Simulation summary

At the HSE06 level, a (11-20)-oriented ordered SnS0.5Te0.5 surface (space group R-3m, #166) (8.5 Å thick layer) shows a theoretical E_g (direct) of 1.153 eV.
At the PBE0@PBE level, a 2D form of ordered Sn0.5Ge0.5Se (space group P21/m, #11) (1-layer slab) shows a theoretical E_g (direct) of 2.217 eV.
According to PBE, the (11-20) surface of AuCuSnBi (space group P3m1) (6.7 Å film) has a near-Fermi-level density of states (DOS, window half-width ≈ 0.2 eV) of 0.521 states/eV per atom.
According to PBEsol+D3(BJ), Cs2SnPbF6 (space group P4/mmm, #123) has a theoretical bandgap of 1.8 eV.
According to vdW-DF-cx, a (0001)-oriented Cu3Sn surface (space group P63/mmc, #194) (8.5 Å thick layer) (remark: doubtful: it includes the strain energy of another functional's geometry) has a surface energy per unit area of 1.4 J/m2.
At the LDA level, Pb substituting for In (site 1 of 3) in In7PAs6 (space group R3) (1 in 14) (remark: doubtful: it includes the strain energy of another functional's geometry) shows a substitutional energy of 1.3 eV.
At the PBE+D3(BJ) level, a sheet of SnPt3S8 (space group P-3m1) (2 layers) shows a m_h* (harmonic average over directions) of 0.808 mₑ.
According to PBE, the (010) surface of monoclinic HfO2 (space group P21/c) (7.7 Å film) has an ionisation energy of 3.5 eV.